{"formula": "vacancy-mediated diffusion of substitutional Ru paired with a vacancy on the Al sublattice along the Σ3 (112)[1-10] symmetric tilt boundary of CsCl-type RhAl", "xc": "r2SCAN", "remark": "not checked against measurements; the defect's lowest form includes an antisite, and might come apart; a path might leave an antisite behind", "migration barrier (along [1-10]) [eV]": 2.76}
{"formula": "diffusion of the Si self-interstitial along the Σ5 (310)[001] symmetric tilt grain boundary in fluorite CoSi2", "xc": "RPBE", "remark": "not checked against measurements; the defect's lowest form includes an antisite, and might come apart; a path might leave an antisite behind", "migration barrier (along [001]) [eV]": 1.21}
{"formula": "tantalum nitride", "sg": "P-6m2, #187", "case": "Os diffusion by exchange with a vacancy, substituting for N, as a complex with a vacant N site", "xc": "RPBE on r2SCAN geometries", "remark": "not checked against measurements; activation energies built on it missed their lab check", "migration barrier (within the (001) plane) [eV]": 3.64, "upper bound on the migration barrier (in all three dimensions) [eV]": 4.36, "top of the highest hop in which the guest moves (above the lowest guest-vacancy pair) [eV]": 1.88}
{"formula": "rocksalt magnesium oxide", "case": "Fe_{i} migration, path: the lowest for long-range travel, charge 0", "xc": "r2SCAN", "remark": "not checked against measurements", "migration barrier [eV]": 0.08}
{"formula": "ZB gallium arsenide", "case": "V_{Ga}-mediated Sc_{Ga} diffusion, path: the lowest for long-range travel, charge -3", "xc": "PBEsol", "migration barrier [eV]": 1.74}
{"formula": "purple plague", "sg": "Fm-3m, #225", "case": "Co diffusion by exchange with a vacancy, substituting for Al, as a complex with a vacant Al site", "xc": "PBEsol on r2SCAN geometries", "remark": "not checked against measurements; activation energies built on it missed their lab check", "migration barrier (in all three dimensions) [eV]": 1.31, "top of the highest hop in which the guest moves (above the lowest guest-vacancy pair) [eV]": 1.31}
{"formula": "OsAl", "sg": "Pm-3m, #221", "case": "Pt diffusion by exchange with a vacancy, substituting for Al, as a complex with a vacant Al site", "xc": "RPBE on r2SCAN geometries", "remark": "not checked against measurements; a lower, disordered structure isn't counted; an upper bound; activation energies built on it missed their lab check", "migration barrier (in all three dimensions) [eV]": 3.95, "top of the highest hop in which the guest moves (above the lowest guest-vacancy pair) [eV]": 1.47}
{"formula": "diffusion of the pair of substitutional Ti and a vacancy on Si sites in bulk C11b MoSi2", "xc": "r2SCAN", "remark": "not checked against measurements", "migration barrier [eV]": 1.11}
{"formula": "diffusion of the pair of substitutional Cl and a vacancy on Al sites along the coincidence interface of Al-terminated θ-CuAl2(001) with O-terminated α-quartz SiO2(0001)", "case": "lattices matched 3:5 by surface cells, in-plane rotation 15°, SiO2 lattice strained to fit by 3.5% and -0.4%", "xc": "PBEsol", "remark": "the same calculation in r2SCAN missed its lab check; an idealized interface", "migration barrier (along [010]) [eV]": 2.80, "migration barrier (along [-100]) [eV]": 2.80, "migration barrier in the easiest direction minus the bulk's [eV]": 1.65, "migration barrier in the easiest direction minus the bulk's, plus the segregation energy [eV]": -1.38}
{"formula": "niobium trialuminide", "sg": "I4/mmm, #139", "case": "Hf diffusion by exchange with a vacancy, substituting for Al, as a complex with a vacant Al site", "xc": "PBEsol on r2SCAN geometries", "remark": "not checked against measurements; an upper bound; activation energies built on it missed their lab check", "migration barrier (within the (001) plane) [eV]": 1.24, "upper bound on the migration barrier (in all three dimensions) [eV]": 1.71, "top of the highest hop in which the guest moves (above the lowest guest-vacancy pair) [eV]": 0.46}
{"formula": "diffusion of the Ni self-interstitial along the coincidence interface of NiAl(110) with N-terminated wurtzite AlN(000-1)", "case": "matched at 8:11 surface cells, rotated by 12.4°, AlN strained by 3.7% and -2.7%", "xc": "RPBE", "remark": "the same calculation in r2SCAN missed its lab check; an idealized interface; may depend on the cell's width", "migration barrier (along [1-10]) [eV]": 1.13}
{"formula": "rocksalt zirconium nitride", "case": "V_{Zr}-mediated Sn_{Zr} diffusion, path: the lowest for long-range travel", "xc": "PBEsol", "remark": "not checked against measurements", "migration barrier [eV]": 4.08}
{"formula": "tantalum diboride", "sg": "P6/mmm, #191", "case": "Au diffusion by exchange with a vacancy, substituting for Ta, as a complex with a vacant Ta site", "xc": "PBEsol on r2SCAN geometries", "remark": "not checked against measurements; activation energies built on it missed their lab check", "migration barrier (within the (001) plane) [eV]": 5.94, "upper bound on the migration barrier (in all three dimensions) [eV]": 8.24, "top of the highest hop in which the guest moves (above the lowest guest-vacancy pair) [eV]": 5.94}
{"formula": "diffusion of the pair of substitutional P and a vacancy on Al sites in bulk L12 Al3Sc", "xc": "r2SCAN", "remark": "not checked against measurements", "migration barrier [eV]": 1.29}
{"formula": "diffusion of the interstitial H in bulk C54 TiSi2", "xc": "rev-vdW-DF2", "remark": "the same calculation in r2SCAN missed its lab check", "migration barrier [eV]": 0.41}
{"formula": "TiSi", "sg": "Pnma", "case": "Ir migration by the vacancy mechanism, on Ti's site, paired with a vacancy of Ti, axes b < c < a", "xc": "RPBE on r2SCAN geometries", "remark": "not checked against measurements; activation energies built on it missed their lab check", "migration barrier (along [010]) [eV]": 3.08, "upper bound on the migration barrier (in all three dimensions) [eV]": 3.48}
{"formula": "nickel disilicide", "sg": "Fm-3m, #225", "case": "Sn diffusion by exchange with a vacancy, substituting for Si, as a complex with a vacant Si site", "xc": "optB86b-vdW on r2SCAN geometries", "remark": "not checked against measurements; an upper bound; activation energies built on it missed their lab check", "migration barrier (in all three dimensions) [eV]": 1.28, "top of the highest hop in which the guest moves (above the lowest guest-vacancy pair) [eV]": 0.62}
{"formula": "diffusion of the pair of substitutional S and a vacancy on Ni sites along the (111) twin boundary in MnP-type NiSi", "xc": "PBEsol", "remark": "not checked against measurements; a lower path may exist", "migration barrier (along [1-10]) [eV]": 2.59, "migration barrier (in the plane, perpendicular to [1-10]) [eV]": 2.59, "migration barrier in the easiest direction minus the bulk's [eV]": 0.61, "migration barrier in the easiest direction minus the bulk's, plus the segregation energy [eV]": -0.76}
{"formula": "hafnium diboride", "sg": "P6/mmm, #191", "case": "Ti_{i} migration", "xc": "PBEsol on r2SCAN geometries", "remark": "not checked against measurements", "migration barrier (within the (001) plane) [eV]": 0.62, "migration barrier (in all three dimensions) [eV]": 0.63, "energy of the true interstitial above the lowest form, where it takes a host atom's site [eV]": 0.08, "migration barrier as a true interstitial, never resting on a host atom's site [eV]": 0.55}
{"formula": "iridium", "sg": "Fm-3m, #225", "case": "Be diffusion by exchange with a vacancy, substituting for Ir, as a complex with a vacant Ir site", "xc": "RPBE on r2SCAN geometries", "remark": "not checked against measurements", "migration barrier (in all three dimensions) [eV]": 1.63, "top of the highest hop in which the guest moves (above the lowest guest-vacancy pair) [eV]": 0.26, "solute-vacancy binding energy (positive if they attract) [eV]": -0.08}
{"formula": "IrAl", "sg": "Pm-3m, #221", "case": "Co diffusion by exchange with a vacancy, substituting for Ir, as a complex with a vacant Ir site", "xc": "PBEsol on r2SCAN geometries", "remark": "not checked against measurements; an upper bound; activation energies built on it missed their lab check", "migration barrier (in all three dimensions) [eV]": 4.55, "top of the highest hop in which the guest moves (above the lowest guest-vacancy pair) [eV]": 3.18}
{"formula": "diffusion of the pair of substitutional Ta and a vacancy on Si sites along the (112)[1-10] symmetric tilt grain boundary in C11b WSi2", "xc": "RPBE", "remark": "not checked against measurements", "migration barrier (along [11-1]) [eV]": 4.77}
{"formula": "Ni3Si", "sg": "Pm-3m", "case": "Y migration by the vacancy mechanism, on Ni's site, paired with a vacancy of Ni", "xc": "PBEsol on r2SCAN geometries", "remark": "not checked against measurements; activation energies built on it missed their lab check", "migration barrier (in all three dimensions) [eV]": 2.04, "top of the highest hop in which the guest moves (above the lowest guest-vacancy pair) [eV]": 2.04}
{"formula": "ditungsten carbide", "sg": "P-31m, #162", "case": "Re diffusion by exchange with a vacancy, substituting for W, as a complex with a vacant W site", "xc": "RPBE on r2SCAN geometries", "remark": "not checked against measurements; activation energies built on it missed their lab check", "migration barrier (along [001]) [eV]": 2.75, "upper bound on the migration barrier (in all three dimensions) [eV]": 3.14, "top of the highest hop in which the guest moves (above the lowest guest-vacancy pair) [eV]": 2.72}
{"formula": "molybdenum phosphide", "sg": "P-6m2, #187", "case": "Ga diffusion by exchange with a vacancy, substituting for Mo, as a complex with a vacant Mo site", "xc": "optB86b-vdW on r2SCAN geometries", "remark": "not checked against measurements; a structure wasn't relaxed in its final electronic state; activation energies built on it missed their lab check", "migration barrier (within the (001) plane) [eV]": 3.64, "upper bound on the migration barrier (in all three dimensions) [eV]": 4.95, "top of the highest hop in which the guest moves (above the lowest guest-vacancy pair) [eV]": 3.64}
{"formula": "platinum dialuminide", "sg": "Fm-3m, #225", "case": "Sc diffusion by exchange with a vacancy, substituting for Al, as a complex with a vacant Al site", "xc": "PBEsol on r2SCAN geometries", "remark": "not checked against measurements; activation energies built on it missed their lab check", "migration barrier (in all three dimensions) [eV]": 0.94, "top of the highest hop in which the guest moves (above the lowest guest-vacancy pair) [eV]": 0.40}
{"formula": "NbC", "sg": "Fm-3m", "case": "Ti migration by the vacancy mechanism, on Nb's site, paired with a vacancy of Nb", "xc": "optB86b-vdW on r2SCAN geometries", "remark": "not checked against measurements; activation energies built on it missed their lab check", "migration barrier (in all three dimensions) [eV]": 5.09, "top of the highest hop in which the guest moves (above the lowest guest-vacancy pair) [eV]": 4.46}
{"formula": "copper dialuminide", "sg": "I4/mcm, #140", "case": "Y diffusion by exchange with a vacancy, substituting for Al, as a complex with a vacant Al site", "xc": "PBEsol on r2SCAN geometries", "remark": "not checked against measurements; an upper bound; activation energies built on it missed their lab check", "migration barrier (within the (110) plane) [eV]": 2.12, "upper bound on the migration barrier (in all three dimensions) [eV]": 2.62, "top of the highest hop in which the guest moves (above the lowest guest-vacancy pair) [eV]": 1.76}
{"formula": "diffusion of the interstitial O along the coincidence interface of tetragonal MoSi2(110) with β-Si3N4(0001)", "case": "lattices matched 3:1 by surface cells, in-plane rotation 29.9°, Si3N4 lattice strained to fit by 3.1% and 2.8%", "xc": "PBEsol", "remark": "the same calculation in r2SCAN missed its lab check; an idealized interface; some host atoms leave their sites in the lowest form", "migration barrier (along [-111]) [eV]": 1.33, "migration barrier (in the plane, perpendicular to [-111]) [eV]": 1.33, "migration barrier in the easiest direction minus the bulk's [eV]": 0.46, "migration barrier in the easiest direction minus the bulk's, plus the segregation energy [eV]": -3.06}
{"formula": "trimolybdenum silicide", "sg": "Pm-3n, #223", "case": "Y diffusion by exchange with a vacancy, substituting for Mo, as a complex with a vacant Mo site", "xc": "RPBE on r2SCAN geometries", "remark": "not checked against measurements; activation energies built on it missed their lab check", "migration barrier (along [010]) [eV]": 4.22, "upper bound on the migration barrier (in all three dimensions) [eV]": 4.30, "top of the highest hop in which the guest moves (above the lowest guest-vacancy pair) [eV]": 4.22}
{"formula": "vanadium nitride", "sg": "P-6m2, #187", "case": "Mn diffusion by exchange with a vacancy, substituting for N, as a complex with a vacant N site", "xc": "PBEsol on r2SCAN geometries", "remark": "not checked against measurements; a lower path may be missing; activation energies built on it missed their lab check", "migration barrier (within the (001) plane) [eV]": 3.26, "upper bound on the migration barrier (in all three dimensions) [eV]": 4.27, "top of the highest hop in which the guest moves (above the lowest guest-vacancy pair) [eV]": 1.67}
{"formula": "Ru2Al3", "sg": "I4/mmm", "case": "Au migration by the vacancy mechanism, on Ru's site, paired with a vacancy of Ru", "xc": "optB86b-vdW on r2SCAN geometries", "remark": "not checked against measurements; an upper bound; activation energies built on it missed their lab check", "migration barrier (within the (001) plane) [eV]": 3.29, "upper bound on the migration barrier (in all three dimensions) [eV]": 6.49, "top of the highest hop in which the guest moves (above the lowest guest-vacancy pair) [eV]": 2.35}